Computed values

FeCs2BrF6 [I4/mmm], spins alternating (001) planes by r2SCAN → mass per unit volume 4.296 g/cm3, mean nearest-neighbour distance 2.192 angstrom
Bi2Np [Cmce] by HSE06 → theoretical band gap Eg 0.0 eV